compound	space group	system	method	mean Ca 2p3/2 core-level binding energy from core-hole calculations [eV]	largest Ca 2p3/2 core-level shift between any two sites [eV]
Ca3SnTe4	Pm-3m, No. 221	element: Ca	r2SCAN, with a core hole	346.63	0.00
Ca2SnTe3	I4/mmm, No. 139	element: Ca	r2SCAN, with a core hole	346.46	0.00